Compound; System; Method; Remark; ε(-1/-2) − E_VBM, a-InGaZnO4 [eV]
Zn replacing Si near the interface of an amorphous SiO2 layer on amorphous InGaZnO4; a-SiO2 side, 0.8 Å from interface 2, site with 4 O nearest neighbors; r2SCAN; "one site in one model; a metastable level in HSE06; includes a wider rearrangement of the stack; not converged with the cell's size; the same calculation in HSE06 missed its lab check"; 0.95